Computed values

| Formula | Space group | Case | Theory | Theoretical largest gap near E_F [eV] | Theoretical E_LUMO − E_HOMO [eV] | observed |
|---|---|---|---|---|---|---|
| gallium monophosphide | P42/mnm | - | CAM-B3LYP | 4.433 | 4.433 | GaP (zinc blende, F-43m): band gap 2.26 eV (indirect) |
| KBOC | R3m | neutral B vacancy (3-fold site), supercell of 60 atoms | r²SCAN+D4 | 3.223 | 1.114 | - |